First-principles data

Within HSE06, a LaMn₂GeSi(100) slab (I4mm, No. 107) (8.0 Å thick layer) is found to have a mean density of states in a window of roughly ±0.2 eV centred on E_F of 0.381 states/eV per atom, a near-E_F spin polarization of 6.02 % and a largest local magnetic moment (spin contribution) of 3.756 μ_B.

Within HSEsol, a (001) thin film of YScSb₂ (around 8 Å thick, {110} surface in the parent cubic setting, substitutional As on the outermost Sb sites) is found to have a calculated band-gap energy of 0.50 eV.

Within HSE06, neutral Heᵢ in LaCu₂O₄ (I4₁/a, No. 88) (cell size N_atoms = 28) (remark: doubtful: the cells may differ in a second way, such as a distortion that only some of them made, so their differences needn't come from the stated change) is found to have a largest local magnetic moment (spin contribution) of 0.700 μ_B.

Y₁₈Sn₆PTe₁₁ (C2, No. 5) was studied in PBEsol, where its mean density of states in a window of roughly ±0.4 eV centred on E_F equals 0.306 states/eV per atom.

Within PBEsol, neutral V_Ta (next to 12 Co, 3 Ta and 1 W) in Ta₃WCo₈ (P3m1, No. 156) (36-atom cell, μ_i = μ_i(pure element)) is found to have an energy of formation of 3.14 eV.

P_S (8-fold site) in NpS₂ (P4/nmm, No. 129) (site fraction 1/16) was studied in SevenNet-l3i5 (machine-learned potential), where its substitutional energy equals -0.34 eV.

a Ti₄MoN₄(100) slab (I4/m, No. 87) (6.6 Å thick layer) was studied in HSE06, where its mean density of states in a window of roughly ±0.2 eV centred on E_F equals 0.351 states/eV per atom.

Neutral V_Pt in Y₇Pt₂Se₂ (Imm2, No. 44) (33-atom cell, μ_i = μ_i(pure element)) was studied in r2SCAN, where its energy of formation equals 3.81 eV.

Within PBEsol, a (100) thin film of MgScHf (roughly 8 angstroms thick) is found to have a unit-cell parameter a of 3.173 Å, a b of 13.23 Å, an average nearest-neighbor distance of 3.030 Å and a distance between the outermost atomic planes of 6.500 Å.

Neutral Hf_Cr in ordered Hf₀.₅Ti₀.₅Cr₂ (F4̄3m, No. 216) (24-atom cell, μ_i = μ_i(pure element)) was studied in r2SCAN, where its energy of formation equals 1.47 eV.

Within HSE06, the (110) surface of ZrIrCuAl (F-43m) (8.9 Å film) (remark: doubtful: it includes the strain energy of another functional's geometry) is found to have an E_surf of 1.69 J m-2.

Within PBEsol+SOC, MgLa₆Sn (P4/mmm, No. 123) is found to have a mean density of states in a window of roughly ±0.4 eV centred on E_F of 1.273 states/eV per atom.

Within HSE12s, an AuAlS₂(001) slab (C2/c, No. 15) (14.6 Å thick layer) is found to have a calculated lowest direct band-gap energy E_dir of 2.632 eV.

Within optB88-vdW, Ca₂ScAgTe₄ (P2/m, No. 10) is found to have an E_form of -1.24 eV per atom.

A (100) thin film of Ti₂RuSi₂ (thickness: approx. 9 Å, indexing: ordered cell) was studied in r2SCAN, where its mean density of states in a window of roughly ±0.2 eV centred on E_F equals 0.642 states/eV per atom.

Within HSE06, a Ru₂Co₂NiAl₅(112̄0) slab (R3̄m, No. 166) (6.1 Å thick layer) is found to have a calculated band-gap energy of 0.00 eV.

Cd_Cu in LiCu₂Si (Fm3̄m, No. 225) (site fraction 1/16) was studied in r2SCAN+rVV10, where its mean density of states in a window of roughly ±0.4 eV centred on E_F equals 0.204 states/eV per atom.

Within LDA, an ordered CdSe₀.₈Te₀.₂(100) slab (I4̄, No. 82) (19.5 Å thick layer) is found to have an E_vac − E_CBM of 5.26 eV.

Cl_O in MgLa₂NbO₆ (R3̄, No. 148) (site fraction 1/18) was studied in r2SCAN, where its unit-cell parameter a equals 5.795 Å, its lattice parameter c equals 13.75 Å, its average distance from the dopant site to its 2 nearest neighbors equals 2.531 Å and its change in average atomic volume equals 4.899 %.

Within PBEsol, Ru_Co in Mn₂Fe₅Co (I4/mmm, No. 139) (site fraction 1/4) is found to have a mean density of states in a window of roughly ±0.4 eV centred on E_F of 1.210 states/eV per atom, a near-E_F spin polarization of 31.77 %, a net spin magnetic moment per cell of 59.04 μ_B and a largest local magnetic moment (spin contribution) of 2.133 μ_B.

A neutral Mg-on-Hg antisite (site 2 of 2) in MgCdHgTe3 (P-4m2) (24-atom cell) was studied in DD-RSH-CAM, where its calculated maximum bandgap in the neighbourhood of the Fermi energy equals 1.632 eV and its calculated E_LUMO − E_HOMO equals 1.632 eV.

Neutral Hᵢ in LaRuIrP₂ (P4/nmm, No. 129) (30-atom cell, μ_i = μ_i(pure element)) was studied in PET-OMAD-S (machine-learned potential), where its energy of formation equals 0.25 eV.

Neutral Pt_Rh in Mo₂RhPt (P4/mmm, No. 123) (cell size N_atoms = 32) was studied in HSE06, where its mean density of states in a window of roughly ±0.4 eV centred on E_F equals 0.515 states/eV per atom.

Within HSE12, a (010) film of NbPd2 (about 10 Å thick, with Ni for the outermost Pd) is found to have a calculated band-gap energy of 0.00 eV.